Computed values

compound; space group; case; method; remark; result
gas-phase dissociative ionization e⁻ + C6H5Cl → Ph + Cl⁺ + 2 e⁻; -; parent molecule: chlorobenzene; ωB97M-V//ωB97X-D3(BJ); -; thermochemical onset at 0 K 17.20 eV
BPSG with an atomic ratio B:P:Si = 3:2:14 (modeled as Si₂₈B₆P₄O₇₅); -; one CH4 molecule, at the bottleneck window of one cell, a ring made up of 5 Si, 1 B, 1 P and 7 O, centered 1.93 Å from the nearest atom of the guest-free glass, shortest contact r(H···O) = 2.10 Å; r²SCAN on r²SCAN+rVV10 geometries; "not checked against measurements; the glass is a bond-switching model"; "overall permeation barrier along the optimal minimum-energy path (MEP) through the glass, referenced to the isolated gas species 1.55 eV; migration barrier from the lowest-energy site to the highest saddle point on the most favorable path through the glass 1.50 eV"
polar orthorhombic zirconium oxide; -; Ta incorporated on the Zr sublattice (Ta_Zr), chemical potentials referenced to the elemental phases; rev-vdW-DF2 with HSE06 band edges; not checked against measurements; "E_form (E_F at midgap) 1.44 eV; favoured charge state with the Fermi energy at the middle of the band gap 1 e"
a-InZnO (In:Zn = 1:3); -; O atom (bonded to 1 In and 3 Zn at 1.96 to 2.23 Å), melt-quench model no. 4, without defects; r²SCAN with semicore states; "such values missed their lab check; a learned potential made the glass"; C_Q(¹⁷O) -1.69 MHz
interstitial O₂ in an amorphous In–Ga–Zn oxide with atomic ratio In:Ga:Zn = 5:1:3; -; mean over near-void sites; HISS; "a learned potential made the glass; not checked against measurements, and a related check on crystals missed; the sites that gave a value needn't be typical"; E_CBM - E(-2/0) 0.76 eV
GaN; F-43m; coherent twin boundary on (111), a rotation twin; r2SCAN meta-GGA; -; "expansion normal to the fault plane -0.005 Å; electron potential energy discontinuity at the fault, positive if higher on the cation-face side 0.088 eV"
Lu₂Au₂In; P4/mbm; structure optimized with r2SCAN; r²SCAN + Boltzmann transport with a constant mean free path; not checked against measurements; "relative resistivity change in a transverse magnetic field (orbital effect, averaged over three axes, B times mean free path of 100 T nm) 3.2 %; relative resistivity change in a transverse magnetic field (orbital effect, averaged over three axes, B times mean free path of 1000 T nm) 64 %; orbital Δρ_∥/ρ_0 averaged over three axes at Bℓ = 100 T·nm 2.1 %; orbital Δρ_∥/ρ_0 averaged over three axes at Bℓ = 1000 T·nm 28 %"
indium gallium zinc oxide; R3m; Sc incorporated on the In sublattice (Sc_In); r2SCAN meta-GGA; this charge state isn't settled; "closest scandium–oxygen distance, charge state +1 2.12 Å; Sc displacement from the ideal lattice site, charge state +1 0.03 Å"
IrF₆* → IrF₅* + F* step on the Si-terminated IrSi(011) slab (axes b < a < c); -; -; harmonic transition-state theory on r²SCAN+rVV10//rev-vdW-DF2; "the same calculation in rev-vdW-DF2 missed its lab check on barriers; it probably has a faster way to split; the saddle is mainly another motion than the bond's breaking"; "log10 of the forward rate constant in s⁻¹ at 200 °C 10.3; log10 of the forward rate constant in s⁻¹ at 300 °C 10.7; log10 of the forward rate constant in s⁻¹ at 400 °C 10.9; log10 of the backward rate constant in site⁻¹ s⁻¹ at 300 °C and unit coverages -14.6; log10 γ at 300 °C, γ = reaction probability per gas-surface collision 0.0"
titanium disilicide; Fddd; 0.2 at.% excess Si, axis setting a < b < c; RPBE + dilute-defect thermodynamics; "the same calculation in r2SCAN missed its lab check on diffusion in compounds; a lower path may exist"; effective E_a of diffusion by the divacancy mechanism at 300 °C, b direction, sum of formation and migration energies 4.68 eV
clean (110) facet of W; -; "tetrakis(tert-butoxo)hafnium adsorbed on a full inhibitor layer of (dimethylamino)trimethylsilane (bound by SiMe3(NMe2) → SiC5H14N* + ½ H2; 2.0 per nm²), 1.48 nm² periodic slab model"; rev-vdW-DF2//r²SCAN+rVV10; not checked against measurements; energy change on adsorption of the intact molecule (negative if bound) -0.64 eV
fcc Rh(111) substrate with a thin melt-and-quench Rh₂O₃ coating; -; layer areal density 45 atoms/nm², average of 2 samples, 100 Å² in-plane cell; r2SCAN meta-GGA; "not checked against measurements; a learned potential made the layer"; "share of surface-reflected electrons that conserve k∥ 0.22; fraction of electrons undergoing interband reflection 0.53"
α-cristobalite SiO2(101) with 4.9 single silanols per nm²; -; "O atom (in C4H11HfO3; bonded to H and Hf; accepting an H bond from O) of the adsorbed product of the step O-Hf(OEt)3* + H2O → O-Hf(OH)(OEt)2* + EtOH (earlier: Hf(OEt)4 monomer binds at O-H and loses OEt as EtOH), coverage 0.61 per nm²"; r²SCAN ΔSCF on r²SCAN+rVV10 geometries; "not checked against measurements; the product may have lower forms"; "O 1s CLS relative to O coordinated to 2 H in an isolated H₂O molecule -2.28 eV; initial-state contribution to the O 1s core-level shift relative to O bonded to 2 H in gas-phase H₂O 0.25 eV; final-state component ΔE_final of the O 1s shift from O bonded to 2 H in H₂O gas -2.53 eV"
interstitial H near the interface of SiO2 on Si(001) (model 3); -; 0.5 Å into the amorphous SiO2 from interface 1, bonded to 1 Si at charge +1, bonded to 1 Si at charge -1; HSE06 hybrid DFT; one site in one model; "net spin moment, q = +1 0.00 Bohr magnetons; H–Si bond length, the shortest bond of the H atom, in charge state +1 1.465 Å; IAO partial charge on H (charge state +1) -0.10 e"
elementary step C₂H₄* → CH₂CH* + H* on the Ru/Si-terminated (110) surface of RuSi in the CsCl structure type; -; -; r²SCAN+rVV10//rev-vdW-DF2; not checked against measurements; ΔE_rxn (species adsorbed separately) 0.23 eV
Zr + Tc system (two neutral atoms in free space); -; most stable electronic state found; scalar-relativistic r²SCAN; -; "E_HOMO at R = 0.7 Å -2.19 eV; E_HOMO at R = 0.8 Å -2.47 eV; E_HOMO at R = 0.9 Å -2.75 eV; E_HOMO at R = 1 Å -2.81 eV; E_HOMO at R = 1.1 Å -2.81 eV; E_HOMO at R = 1.2 Å -2.83 eV"
bond scission of adsorbed H₂O that gives OH* and H* on molybdenum (111); -; -; rev-vdW-DF2; not checked against measurements; ΔE_rxn (species adsorbed separately) -1.06 eV
uncovered (0001) face of cobalt; -; "C atom (in CH3; bonded to 3 H, and to 3 Co of the surface; one of 2 alike) of reacted InMe3 (split into CH3In (on Co) and 2 × CH3 (on Co)), adsorption density 1.19 nm⁻²"; r²SCAN+rVV10; other products may be lower; "r(C-H) 1.11 Å; adsorbate–surface C–Co bond length 2.16 Å; height z (z = 0 at the top heavy atom of the adsorbate-free surface) 1.7 Å"
Al + Pt system (two neutral atoms in free space); -; lowest-energy state found, separate α and β spatial orbitals; scalar-relativistic MP2; unlike r2SCAN's; net number of unpaired spins at a separation of 1 Å 1
V + In system (two neutral atoms in free space); -; lowest electronic state obtained, classical binary collision, repulsive part of the potential only, energy in the centre-of-mass frame; scalar-relativistic CCSD(T); "not checked against measurements; less sure, as one determinant describes the pair poorly"; "cross section for momentum transfer at an energy of 100 eV 4.49 Å²; cross section for momentum transfer at an energy of 300 eV 2.68 Å²; cross section for momentum transfer at an energy of 1000 eV 1.42 Å²; cross section for momentum transfer at an energy of 3000 eV 0.739 Å²"
reaction 3 IrCp(CO)2(g) + 5/2 Si2H6(g) → Ir3Si5(s) + 3 CpH(g) + 6 CO(g) + 6 H2(g); -; -; rev-vdW-DF2; this method missed its lab check, putting depositions too far uphill; "ZPE-uncorrected reaction energy (electronic energies only) -2.58 eV; Gibbs free energy change at 200 °C for gaseous reactants and products each at 1 bar -8.34 eV; Gibbs free energy change at 300 °C for gaseous reactants and products each at 1 bar -9.45 eV; Gibbs free energy change at 400 °C for gaseous reactants and products each at 1 bar -10.56 eV"
reaction AlFCl₂(g) → AlFCl(g) + Cl(g); -; -; r²SCAN-D4//ωB97X-D3(BJ); not checked against measurements; dissociation energy at 0 K 4.89 eV
gaseous Nb(OH)2⁻; -; triplet, anion of: dihydroxoniobium; PBE0-D3(BJ)//ωB97X-D3(BJ); the singlet is spin-contaminated, so the true gap is probably about twice this; singlet–triplet electronic energy gap (E_S − E_T) 0.28 eV
monoclinic P21/c ZrO₂ with 3.12% cation-site Be doping and 1.56% of O sites vacant for charge compensation; -; unstressed, disorder represented by a single Zr₃₁BeO₆₃ quasirandom cell; HSE06 on r²SCAN+rVV10 geometries; not checked against measurements; calculated VBM–CBM gap (counting any defect levels) 5.16 eV